Calculated properties

At the r²SCAN+rVV10 level, a suspended 6-cation-layer-thick TiO₂ membrane cut parallel to the (101) plane of anatase (I41/amd) (2×1 surface cell, unpassivated surfaces, 2 Al_Ti and 1 V_O per 39 Å² supercell, dopants in the central layers of the slab) (remark: not checked against measurements) shows a mean effective coordination number of Al of 4.9, a mean bond length of Al of 1.822 Å, a mean Bader charge of Al of 2.50 e, a shortest distance from Al to Al of 3.37 Å, a shortest distance from Al to O vacancy of 2.11 Å and a mean change in the bond vectors far from the dopants of 0.02 Å.